Simulation summary

bare C54-TiSi2(001), reaction Mo(NtBu)2(NMe2)2 → Mo(NtBu)2(NMe2)* + NMe2* (Mo(NtBu)2(NMe2)2 = bis(tert-butylimido)bis(dimethylamido)molybdenum), 1.57 nm² cell by optB88-vdW//r2SCAN+rVV10 (remark: not checked against measurements; other bonds change too; the slab has a lower form) → reaction energy before product desorption, relative to the separated reactants, with the surface annealed -4.92 eV
Ru(0001) B step with a triangular microfacet, Co at every third edge position and a single Ru adatom at it by transition-state theory on RPBE with PBEsol's prefactor (remark: the same calculation in r2SCAN+rVV10 missed its lab check on barriers; functionals disagree on its spin; the added element's arrangement is assumed) → terrace diffusion hop rate per path at 25 °C 43 s⁻¹, terrace diffusion hop rate per path at 100 °C 6700 s⁻¹, terrace diffusion hop rate per path at 250 °C 2.1e+06 s⁻¹, terrace diffusion hop rate per path at 400 °C 5.1e+07 s⁻¹
gas-phase ion-pair formation e⁻ + TiMe4 → TiMe3⁺ + CH3⁻ + e⁻ by r2SCAN-D4//ωB97X-D3(BJ) (remark: not checked against measurements) → thermochemical threshold at 0 K 9.58 eV
amorphous Si2N2O with 1.7 NH2, 3.4 OH and 3.4 NH per nm², reaction O-H* + PH3 → O-PH2* + H2, 1.18 nm² cell by optB88-vdW//r2SCAN+rVV10 (remark: not checked against measurements; its edge-sharing tetrahedra may be unusually reactive; one patch of a glass that a learned potential made; the gaseous product is hardly bound there; the slab has a lower form) → ΔE_r for forming the adsorbed products from the non-interacting reactants 0.14 eV
clean MgO(100) surface, C atom (bonded to 3 H and In; one of 3 alike) of intact adsorbed InMe3, coverage 0.71 per nm² by HSE06 ΔSCF on r2SCAN+rVV10 geometries (remark: not checked against measurements) → C 1s BE shift relative to C coordinated to 3 H and one In in trimethylindium (TMI) vapor -1.39 eV
amorphous InGaZnO4 with 6.9 OH per nm², In atom (bonded to 2 O of the surface) of intact adsorbed InCp, coverage 0.86 per nm² by r2SCAN ΔSCF on r2SCAN+rVV10 geometries (remark: its lab check passed, but had no case like this; one small patch, and a learned potential made the glass; the surface is metastable, as it has a lower form; partly dissociated, with a bond stretched by over 18%) → ΔE_B(In 3d5/2) relative to the substrate line 0.57 eV, In 3d5/2 CLS in the initial-state approximation, relative to the substrate peak 0.25 eV, screening component of the substrate-referenced indium 3d5/2 binding-energy shift 0.32 eV
a-In2O3, In atom (bonded to 6 O; 3.20 Å from the defect) at interstitial H (charge +1; as a hydroxyl; nearest metals In at 2.6 Å, In at 2.6 Å, In at 2.9 Å, In at 3.0 Å and In at 3.2 Å) by r2SCAN meta-GGA (remark: not checked against measurements; a learned potential made the glass; without the cell's charged background, about 0.2 eV higher per unit of positive charge; with the core hole its sign may differ) → In 1s BE shift (initial state only) vs. mean In BE of the defect-free film -0.20 eV, In 1s BE shift (initial state only, same atom, defective minus pristine) -0.04 eV
surface reaction CpAl(N(CH3)2)2(ads) → CpAl(N(CH3)2)(ads) + N(CH3)2(ads) on Al/Sc-terminated Al3Sc(111) by optB88-vdW//rev-vdW-DF2 (remark: this method puts whole depositions too far uphill) → reaction energy with each species adsorbed separately -0.07 eV
Nb2N (P-31m), Co migration by the interstitial mechanism by r2SCAN meta-GGA → Bader atomic charge of cobalt in the transition-state configuration -0.92 e, magnetic moment of Co at the transition state 0.76 μ_B, transition-state relaxation volume 11.8 Å³, closest Co-Nb contact in the saddle-point configuration 2.07 angstrom
intermediate in the aqueous cleavage of the Si-F bond of Si(SiH3)3-F (a cluster model of silicon after a halogen's etch) by OH⁻, 4 further explicit waters, etchant at 1 mol/L, associative path; at this point: adduct by ωB97M-V/SMD//B3LYP-D4 → Si–F(leaving group) Wiberg bond index 0.34, net atomic charge of the silicon centre from intrinsic atomic orbitals 0.78 e, IAO charge on the leaving F -0.65 e, Wiberg index of the Si–O bond just formed 0.68
reaction NiCp2* → Ni(cyclo[CCHCHCHCH])(Cp)* + H* on Si-terminated NiSi2(111) by r2SCAN+rVV10//rev-vdW-DF2 (remark: the same calculation in rev-vdW-DF2 missed its lab check) → intrinsic activation energy of the surface step, from the adsorbed reactant 0.95 eV, energy of the activated complex relative to the reactant in the gas phase -0.08 eV
cubic InP (No. 216), Si–vacancy pair moving on the In sublattice, path: the lowest for long-range travel, charge -2 by DFT (PBEsol) (remark: the same calculation in r2SCAN missed its lab check) → lowest principal value of the elastic dipole difference, saddle point minus orientation-averaged ground state (positive = expansive) -4.6 eV, middle eigenvalue of ΔP = P_saddle − ⟨P_ground state⟩, with ⟨ ⟩ the average over orientations (positive for lattice expansion) -3.6 eV, largest principal value of the saddle-point elastic dipole tensor relative to the orientationally averaged ground-state dipole tensor (positive for lattice expansion) 4.2 eV
clean p(2×2)-reconstructed Si(100) surface with asymmetric (buckled) dimers after uptake of 1.7 HBr/nm², reaction HBr(g) → HBr(surface, split or whole), 1.18 nm² cell by r2SCAN+rVV10 (remark: this method missed its lab check on metals) → coverage-averaged reaction energy, 0 → this coverage -3.03 eV, interval-averaged reaction energy (coverage from 0.8/nm² to the current coverage) -3.06 eV
single tungsten atom on free-standing graphene with a C monovacancy under a 2% biaxial tensile strain by HSE06+rVV10 on r2SCAN+rVV10 geometries (remark: not checked against measurements; leaving the opening costs more) → penetration barrier through the sheet from the landing site 3.58 eV
gas-phase reaction SiF3(NHMe) → SiF3 + NHMe by PBE0-D3(BJ) → length of the Si-N bond to the dissociating ligand before dissociation 1.669 angstrom, overall Wiberg-Mayer bond order between the leaving ligand and the rest of the complex 0.91, relaxed stretching force constant of the bond being broken 525 N/m, net Bader charge on the leaving group in the reactant -0.75 e, electronic dissociation energy with fragments kept at their geometries in the reactant 470 kJ mol⁻¹
bimolecular gas-phase insertion step SiCl2 + ZrF4 → Zr(SiCl2F)F3 by PW6B95-D3(BJ)//ωB97X-D3(BJ) (remark: the same calculation in ωB97M-V missed its lab check on transition metals' reaction enthalpies) → enthalpy of reaction at 298 K -59.9 kJ mol⁻¹
free pair of neutral boron and indium atoms, lowest electronic state found, classical scattering by the repulsive part of the potential, by centre-of-mass energy by scalar-relativistic r2SCAN (remark: not checked against measurements) → elastic momentum-transfer cross section Q_m at 100 eV 2.56 Å², elastic momentum-transfer cross section Q_m at 300 eV 1.44 Å², elastic momentum-transfer cross section Q_m at 1000 eV 0.672 Å², elastic momentum-transfer cross section Q_m at 3000 eV 0.285 Å²
amorphous Cu65Si35 (a-Cu65Si35), melt-quenched by DFT (PBEsol) (remark: a learned potential made the glass) → typical nearest Si–Si distance 2.50 angstrom, typical d(Si–nearest Cu) 2.36 angstrom, typical nearest Cu–Cu distance 2.47 angstrom
the gas-phase dissociative ionization e⁻ + Nb(NtBu)Cl3 → Nb(NtBu)Cl2 + Cl⁺ + 2 e⁻ by r2SCAN-D4//ωB97X-D3(BJ) (remark: not checked against measurements) → thermochemical threshold at 0 K 17.70 eV
the aqueous cleavage of the Si-C bond of Si(OH)3-CH2SiH3 (a cluster model of SiC or SiCO) by F⁻, 1 further explicit water, etchant at 1 mol/L, associative path by DLPNO-CCSD(T)/CBS//B3LYP-D4 plus ωB97M-V/SMD solvation (remark: this method missed its lab check; with so few waters the separated reactants lie too high, so the etchant seems too reactive) → ΔG of the reactant complex vs. separated reactants (25 °C) -11.3 kJ mol⁻¹, Gibbs energy of activation Δ‡G for TS1 measured from the isolated reactants (formation of the Si-F bond, 25 °C) 12.6 kJ mol⁻¹, ΔG_IM relative to the sum of the isolated reactants (adduct intermediate, T = 25 °C) -0.8 kJ mol⁻¹, ΔG_TS2 relative to the free reactants (Si-C breaking with H transfer, T = 25 °C) 88.0 kJ mol⁻¹, relative Gibbs energy of the post-reaction complex (25 °C, separated reactants as zero) -86.9 kJ mol⁻¹
a-Al2O3 (7.2 OH/nm²), reaction O-H* + AlMe2(OiPr) → O-AlMe2* + iPrOH (AlMe2(OiPr) = isopropoxodimethylaluminium) at a full inhibitor layer of (dimethylamino)trimethylsilane (bound by SiMe3(NMe2) + H* → SiC3H9* + C2H7N; 2.7 per nm²), 1.11 nm² cell, gas at 10 Pa by transition-state theory on optB88-vdW//r2SCAN+rVV10 (remark: not checked against measurements; from a constrained structure, not a true saddle; one patch of a glass that a learned potential made; the slab has a lower form; the top may be a constrained point on the way into the layer; with estimated vibrations) → Arrhenius activation energy of the surface reaction starting from the adsorbed state at 250 °C 0.95 eV, log10(k/s⁻¹) from the adsorbed state at 250 °C 3.9, log10 of the back-reaction rate constant in s⁻¹ at 250 °C 2.2, log10 of the reaction probability per impingement at T = 250 °C -6.7
Si–N bond cleavage by aqueous HF2⁻ in the silicon nitride cluster model Si(NH2)2F-NHSiH3, 2 further explicit waters, etchant at 1 mol/L, associative path by ωB97M-V/SMD//B3LYP-D4 (remark: this method missed its lab check) → Gibbs energy of the third reaction intermediate (adduct) minus the summed Gibbs energies of the individual reactants at 25 °C -18.3 kJ mol⁻¹, ΔG(INT4) vs. separated reactants (adduct, 25 °C) 10.5 kJ mol⁻¹, ΔG(TS5) vs. separated reactants (H transfer, 25 °C) 18.8 kJ mol⁻¹, free-energy difference at 25 °C (fifth intermediate, an adduct, minus separated reactants) 15.4 kJ mol⁻¹, Gibbs free energy of TS6 (Si-N bond cleavage) relative to the separated reactants at 25 °C 15.5 kJ mol⁻¹, relative Gibbs energy of the post-reaction complex (25 °C, separated reactants as zero) -48.5 kJ mol⁻¹
the first intermediate in the aqueous cleavage of the Si-O bond of Si(OSiH3)2(OH)-OSiH3 (a cluster model of SiO2) by H3PO4 with H3O⁺, 3 further explicit waters, etchant at 1 mol/L, its parts already together, associative path; at this point: adduct by ωB97M-V/SMD//B3LYP-D4 → Si–O(leaving group) Wiberg bond index 0.70, net atomic charge of the silicon centre from intrinsic atomic orbitals 1.87 e, IAO charge on the leaving O -1.01 e
Mo3Si (No. 223), Si-site Ge (GeSi) by LAK + defect scattering theory (remark: not checked against measurements) → dρ_0/dc (c → 0) 0.167 μΩ cm per at.%
bare monoclinic HfO2(-111), ligand transfer O* + TiF4 → O-TiF3* + F*, which hands F to a top Hf atom (originally bonded to 6 O), 1.31 nm² cell by r2SCAN+rVV10 → bond length of the newly formed F–Hf bond in the product state 1.93 angstrom, bond length of the newly formed Ti–O bond in the product state 1.76 angstrom
clean RuAl(110) surface, surface Ru atom (bonded to H, 6 Al and 4 Ru, and to 2 Si of the adsorbate; 0.2 Å above the adsorbate-free surface's top heavy atom) beside reacted trisilylamine (split into H4NSi3 (on Al and Ru) and 5 × H (on Ru)), coverage 1.00 per nm² by PBEsol ΔSCF on r2SCAN+rVV10 geometries (remark: its lab check passed, but had no case like this; its calibration, in a metal, may not carry over; other products may be lower) → Ru 3d5/2 core-level binding energy relative to E_F (calibrated against one experimental peak) 279.17 eV
SiIN(CH3)2* → SiN(CH3)2* + I* on the Si-terminated TaSi2(10-12) surface by harmonic transition-state theory on optB88-vdW//rev-vdW-DF2 (remark: the same calculation in rev-vdW-DF2 missed its lab check on barriers; the surface itself rearranges) → log10 of the reverse rate coefficient in s⁻¹ per surface site at 300 °C, for unit coverages of the reacting species 4.8
7-cation-layer α-Al2O3(0001) slab (corundum, R-3c) in vacuum, indexed on a 4.8 × 4.8 × 13.0 Å cell, 2×2 cell, bare, doped with 1 Y for Al per 78 Å² cell, dopants in the outermost cation layer by one-shot HSE06 on r2SCAN+rVV10 orbitals and geometries (remark: not checked against measurements; the k-mesh can miss a band edge) → ionization potential (IP) at the face nearest the dopants 5.97 eV, ionisation energy of the far face 7.34 eV, EA (surface nearest the dopants) 1.10 eV, χ (surface far from the dopants) 2.47 eV, theoretical energy gap (counting any surface states) 4.9 eV
the gas-phase dissociative ionization e⁻ + RuH4 → RuH3 + H⁺ + 2 e⁻ by PBE0-D3(BJ)//ωB97X-D3(BJ) (remark: not checked against measurements) → thermochemical threshold at 0 K 16.42 eV
wurtzite GaN (P63mc), Hg on Ga's site, charge -1, no free-carrier scattering, 1e20 defects/cm³ by HSE06 (partly with r2SCAN force constants) + T-matrix and Boltzmann transport (remark: the same calculation in r2SCAN missed its lab check on dopants that give free carriers; the defect's scattering is probably a little low; from a small supercell, whose images affect the defect strongly) → average phonon-defect scattering rate at 1 THz due to force-constant changes only 0.050 ns⁻¹, average phonon-defect scattering rate at 1.5 THz due to force-constant changes only 0.28 ns⁻¹, average phonon-defect scattering rate at 2 THz due to force-constant changes only 1.1 ns⁻¹, average phonon-defect scattering rate at 3 THz due to force-constant changes only 32 ns⁻¹, average phonon-defect scattering rate at 4 THz due to force-constant changes only 82 ns⁻¹, average phonon-defect scattering rate at 6 THz due to force-constant changes only 46 ns⁻¹
free pair of neutral zinc and bismuth atoms, lowest electronic state found, relative to the separate atoms by scalar-relativistic ωB97M-V (remark: not checked against measurements) → two-body interaction energy at 0.35 Å separation 8671.1 eV, two-body interaction energy at 0.4 Å separation 5976.1 eV, two-body interaction energy at 0.45 Å separation 4235.2 eV, two-body interaction energy at 0.5 Å separation 3033.9 eV, two-body interaction energy at 0.6 Å separation 1604.6 eV, two-body interaction energy at 0.7 Å separation 909.9 eV
free pair of neutral sulfur and manganese atoms, lowest electronic state found, relative to the separate atoms by scalar-relativistic Hartree-Fock (remark: not checked against measurements) → two-body interaction energy at 0.5 Å separation 822.0 eV, two-body interaction energy at 0.6 Å separation 482.4 eV, two-body interaction energy at 0.7 Å separation 291.8 eV, two-body interaction energy at 0.8 Å separation 173.4 eV, two-body interaction energy at 0.9 Å separation 106.8 eV, two-body interaction energy at 1 Å separation 68.63 eV